First-principles data

formula; space group; system; method; remark; result
CoTeI; Pmmn; sheet, 2 layers; DFT-r2SCAN; -; work function 5.24 eV
Cu2ZnSnS4; Pmn21; Nb substituting for Sn, 1 in 4; DFT-r2SCAN; -; substitution energy -0.99 eV
Pd₄Ga₃Ge; R3, rhombohedral; substitutional Li on the Ga site, 1 in 12; DFT-HSE06; doubtful: it includes the strain energy of another functional's geometry; substitution energy -0.43 eV
Fr₂MgSe₂; Ibam, orthorhombic; -; DFT-PBEsol; -; energy of formation -1.20 eV per atom
TiNb₂Ga₄; I4/mmm, tetragonal; neutral Ga vacancy defect, 28-atom cell; DFT-PBEsol; -; density of states within about 0.4 eV of the Fermi level 0.539 states/eV per atom
HfZr₃N; Pm3̄m, cubic; -; HSE12; -; computed band gap 0.00 eV
Cs₃TeO₄F; P4̄3m, cubic; neutral F self-interstitial, 36-atom cell, from the pure elements; r2SCAN+rVV10; -; defect formation energy -1.66 eV
UPd₅Al₂; I4/mmm, tetragonal; -; TM; -; "density of states within about 0.4 eV of the Fermi level 0.695 states/eV per atom; spin polarisation near the Fermi level 65.16 %; largest spin moment on one atom 2.172 μB"
Ti2Co2Cu; P4/mbm; (100) surface, 13.3 Å film; r2SCAN+rVV10; -; surface energy 2.63 J/m²
Ni₃CuAl₂; P4/mmm, tetragonal; -; TM; -; density of states within about 0.4 eV of the Fermi level 0.481 states/eV per atom
hcp cobalt; P6₃/mmc, hexagonal; substitutional Sn dopant, 1 in 36; DFT-r2SCAN; -; "lattice constant a 2.491 Å; lattice constant c 4.053 Å; mean distance from the doped site to its 12 nearest neighbours 2.584 Å; change in volume per atom 2.915 %"
Mg₅Pd₄In₄; P1̄, triclinic; neutral interstitial B atom, 26-atom cell; DFT-PBEsol; -; density of states within about 0.4 eV of the Fermi level 0.325 states/eV per atom
P2S3; Pmn21; As substituting for P, 1 in 16; SCAN+rVV10; -; "computed widest gap near the Fermi level 2.621 eV; computed gap between filled and empty levels 2.621 eV"
ZrMoN2; Pnma; (010) surface, 7.6 Å film; DFT (LDA); -; work function 3.58 eV
TiNbW₄N₆; Pmm2, orthorhombic; -; HSE03+SOC; -; density of states within about 0.4 eV of the Fermi level 0.363 states/eV per atom
GaAlSb₂; Pmn2₁, orthorhombic; (1 0 0) face, 8.7 Å film; LAK; doubtful: it includes the strain energy of another functional's geometry; surface energy 0.54 J/m²
Pd₂Au₄In₃; -; (001) thin film, about 8 Å thick (on the ordered crystal's own axes), with Sn for the outermost In; WC; -; work function 4.61 eV
YbNi₂Si₂; I4/mmm, tetragonal; (1 0 0) face, 3.9 Å film; r2SCAN+SOC; doubtful: it includes the strain energy of another functional's geometry; surface energy 1.74 J/m²
SrCa₂N₂; P3̄m1, trigonal; (112̄0) face, 7.9 Å film; DFT-PBEsol; -; computed smallest direct gap 0.705 eV
Pt₃Ag₂; P1, triclinic; substitutional Pb on the Ag site (site 3 of 4), 1 in 12; DFT-r2SCAN; -; density of states within about 0.4 eV of the Fermi level 0.708 states/eV per atom
NbW₃S₆Se₂; P6̄m2, hexagonal; neutral Se-on-S antisite defect (site 1 of 3), 36-atom cell; r2SCAN+rVV10; -; density of states within about 0.4 eV of the Fermi level 0.213 states/eV per atom
MgCdSe2; P3m1; neutral Se vacancy (site 6 of 6), 48-atom cell, from the pure elements; DFT-PBEsol; -; defect formation energy 3.92 eV
Cs₂FeF₆; P3̄m1, trigonal; (112̄0) face, 6.1 Å film; PET-OMat-S (machine-learned potential); -; surface energy 0.22 J/m²
Y₂Rh₂In; Immm, orthorhombic; (0 1 0) face, 8.7 Å film; WC; -; density of states within about 0.2 eV of the Fermi level 0.739 states/eV per atom
CaTlTeI; R3m, rhombohedral; 2D form, 1 layer; rVV10; -; cleavage energy 0.41 J/m²
elpasolite-type K₂LiFeF₆; -; -; HISS; -; "computed widest gap near the Fermi level 6.303 eV; computed gap between filled and empty levels 6.303 eV; largest spin moment on one atom 4.312 μB"
La4H11F; Cm; -; DFT-HSE06; -; volume 12.3 Å³ per atom
K₄AuCuAs₂; C2/m, monoclinic; -; DFT-r2SCAN; -; mean electron mass 0.39 electron masses
fcc gold; -; substitutional Y dopant, 1 in 27; mBEEF; -; density of states within about 0.4 eV of the Fermi level 0.314 states/eV per atom
Cs₂GeCl₅Br; I4mm, tetragonal; -; DFT-PBEsol; -; "elastic constant C33 16.21 GPa; elastic constant C44 7.32 GPa; Poisson's ratio (Hill average) 0.267; longitudinal speed of sound in a polycrystal 2.311 km/s; transverse speed of sound in a polycrystal 1.303 km/s; elastic Debye temperature 138.3 K"
Mn5Si3-type Y₅Si₃; -; substitutional Ca on the Y site (15-fold site), 10% Ca; DFT-r2SCAN; -; density of states within about 0.4 eV of the Fermi level 0.551 states/eV per atom
Sc3Mo4; I4/mmm; -; DFT-r2SCAN; -; density of states within about 0.2 eV of the Fermi level 0.909 states/eV per atom